[r2SCAN+rVV10] copper metasilicate (No. 51), uniaxial [010] strain of +1.5% (remark: not the ground state): highest spin moment of any atom = 0.697 μB
[PBEsol+D3(BJ)] Cs₂KCuF₆ double perovskite, under biaxial strain of -2.4% in the (111) plane: highest spin moment of any atom = 1.127 μB